3C-carborundum (space group F-43m), substitutional Li impurity at the C site, charge +3, Li relaxed off the site, like an interstitial beside a vacancy, no free-carrier scattering; PBEsol (partly with r2SCAN force constants) + T-matrix and Boltzmann transport (remark: the same calculation in r2SCAN missed its lab check on dopants that give free carriers; the defect's scattering is probably a little low; may not be converged in the phonon mesh; from a small supercell, whose images affect the defect strongly); defect concentration giving Δκ_L/κ_L,0 = −10% at 300 K 2.4e+18 cm⁻³; defect concentration giving Δκ_L/κ_L,0 = −50% at 300 K 5e+19 cm⁻³
ZnInGaO4 (IGZO) (space group R3m), substitutional Zr impurity at the In site, ordered model, charge +1, no free-carrier scattering, averaged over directions; PBEsol (partly with r2SCAN force constants) + T-matrix and Boltzmann transport (remark: the same calculation in r2SCAN missed its lab check on dopants that give free carriers; the defect's scattering is probably a little low; the change in the bonds probably reaches beyond the atoms calculated; the real, disordered material conducts heat much less well); defect concentration giving Δκ_L/κ_L,0 = −10% at 300 K 2.6e+20 cm⁻³
wurtzite AlN (space group P63mc), C on Al's site, charge -1, C relaxed off the site, no free-carrier scattering, averaged over directions; HSE06 (partly with r2SCAN force constants) + T-matrix and Boltzmann transport (remark: the same calculation in r2SCAN missed its lab check on dopants that give free carriers; the defect's scattering is probably a little low); defect concentration giving Δκ_L/κ_L,0 = −10% at 300 K 7.8e+18 cm⁻³; defect concentration giving Δκ_L/κ_L,0 = −50% at 300 K 1.1e+20 cm⁻³
beta-gallium sesquioxide (space group C2/m), substitutional C impurity at the O site, threefold (two tetrahedral Ga neighbors) O site, charge +4, C relaxed off the site, like an interstitial beside a vacancy, no free-carrier scattering, averaged over directions; r2SCAN + T-matrix and Boltzmann transport (remark: this method missed its lab check on dopants that give free carriers; the defect's scattering is probably a little low; rough, as a distortion around the defect is nearly unstable); defect concentration giving Δκ_L/κ_L,0 = −10% at 300 K 7.2e+18 cm⁻³; defect concentration giving Δκ_L/κ_L,0 = −50% at 300 K 1.1e+20 cm⁻³
diamond cubic Si (space group Fd-3m), interstitial Cr, charge +1, 5 unpaired electrons, no free-carrier scattering; HSE06 (partly with r2SCAN force constants) + T-matrix and Boltzmann transport (remark: the same calculation in r2SCAN missed its lab check on dopants that give free carriers; leaves out scattering by the defect's spin or reorientation); defect concentration giving Δκ_L/κ_L,0 = −10% at 300 K 6e+18 cm⁻³; defect concentration giving Δκ_L/κ_L,0 = −50% at 300 K 1.2e+20 cm⁻³
zinc-blende Ge0.5Si0.5 (space group F-43m), substitutional C impurity at the Ge site, ordered model, neutral; PBEsol (partly with r2SCAN force constants) + T-matrix and Boltzmann transport (remark: the same calculation in r2SCAN missed its lab check; the real, disordered material conducts heat much less well); defect concentration giving Δκ_L/κ_L,0 = −10% at 300 K 1.2e+19 cm⁻³; defect concentration giving Δκ_L/κ_L,0 = −50% at 300 K 1.8e+20 cm⁻³
corundum (aluminum(III) oxide), Mg interstitial, charge +2, no free-carrier scattering, averaged over directions; r2SCAN + T-matrix and Boltzmann transport (remark: this method missed its lab check on dopants that give free carriers; the defect's scattering is probably a little low); defect concentration giving Δκ_L/κ_L,0 = −10% at 300 K 4.5e+19 cm⁻³; defect concentration giving Δκ_L/κ_L,0 = −50% at 300 K 8.9e+20 cm⁻³
cubic diamond (carbon), substitutional Cd atom, charge -2, no free-carrier scattering; PBEsol (partly with r2SCAN force constants) + T-matrix and Boltzmann transport (remark: the same calculation in r2SCAN missed its lab check on dopants that give free carriers; from a small supercell, whose images affect the defect strongly); defect concentration giving Δκ_L/κ_L,0 = −10% at 300 K 1.2e+18 cm⁻³; defect concentration giving Δκ_L/κ_L,0 = −50% at 300 K 1.8e+19 cm⁻³
zinc-blende gallium monoarsenide, substitutional Ge impurity at the Ga site, charge +1, no free-carrier scattering; r2SCAN + T-matrix and Boltzmann transport (remark: this method missed its lab check on dopants that give free carriers; the defect's scattering is probably a little low); defect concentration giving Δκ_L/κ_L,0 = −10% at 300 K 2e+20 cm⁻³
zinc-blende boron monoarsenide, substitutional C impurity at the As site, charge -1, no free-carrier scattering; r2SCAN + T-matrix and Boltzmann transport (remark: this method missed its lab check on dopants that give free carriers); defect concentration giving Δκ_L/κ_L,0 = −10% at 300 K 7.9e+17 cm⁻³; defect concentration giving Δκ_L/κ_L,0 = −50% at 300 K 8.8e+18 cm⁻³
wurtzite gallium mononitride (space group P63mc), substitutional Sn impurity at the Ga site, charge +1, no free-carrier scattering, averaged over directions; PBEsol (partly with r2SCAN force constants) + T-matrix and Boltzmann transport (remark: the same calculation in r2SCAN missed its lab check on dopants that give free carriers; the defect's scattering is probably a little low); defect concentration giving Δκ_L/κ_L,0 = −10% at 300 K 1.8e+19 cm⁻³; defect concentration giving Δκ_L/κ_L,0 = −50% at 300 K 2.7e+20 cm⁻³
zinc-blende aluminium antimonide, substitutional N impurity at the Sb site, neutral; HSE06 (partly with r2SCAN force constants) + T-matrix and Boltzmann transport (remark: the same calculation in r2SCAN missed its lab check); defect concentration giving Δκ_L/κ_L,0 = −10% at 300 K 2.6e+18 cm⁻³; defect concentration giving Δκ_L/κ_L,0 = −50% at 300 K 5e+19 cm⁻³
BN (space group F-43m), Cl on N's site, charge +1, 1 unpaired electron, no free-carrier scattering; PBEsol (partly with r2SCAN force constants) + T-matrix and Boltzmann transport (remark: the same calculation in r2SCAN missed its lab check on dopants that give free carriers; the defect's scattering is probably a little low; leaves out scattering by the defect's spin or reorientation; rough, as a distortion around the defect is nearly unstable; rough, as it relaxed to another structure than r2SCAN's; that move may be an artifact of one k-point); defect concentration giving Δκ_L/κ_L,0 = −10% at 300 K 3.3e+18 cm⁻³; defect concentration giving Δκ_L/κ_L,0 = −50% at 300 K 5e+19 cm⁻³
rock-salt magnesium monoxide, substitutional S impurity at the O site, neutral; HSE06 (partly with r2SCAN force constants) + T-matrix and Boltzmann transport (remark: the same calculation in r2SCAN missed its lab check); defect concentration giving Δκ_L/κ_L,0 = −10% at 300 K 3.5e+19 cm⁻³; defect concentration giving Δκ_L/κ_L,0 = −50% at 300 K 7.2e+20 cm⁻³
zinc-blende aluminum monophosphide, substitutional O impurity at the P site, charge +1, O relaxed off the site, no free-carrier scattering; r2SCAN + T-matrix and Boltzmann transport (remark: this method missed its lab check on dopants that give free carriers; the defect's scattering is probably a little low); defect concentration giving Δκ_L/κ_L,0 = −10% at 300 K 7e+18 cm⁻³; defect concentration giving Δκ_L/κ_L,0 = −50% at 300 K 9e+19 cm⁻³
zinc-blende InP (space group F-43m), Ta on In's site, charge +2, no free-carrier scattering; r2SCAN + T-matrix and Boltzmann transport (remark: this method missed its lab check on dopants that give free carriers; the defect's scattering is probably a little low); defect concentration giving Δκ_L/κ_L,0 = −10% at 300 K 3.6e+18 cm⁻³; defect concentration giving Δκ_L/κ_L,0 = −50% at 300 K 4.8e+19 cm⁻³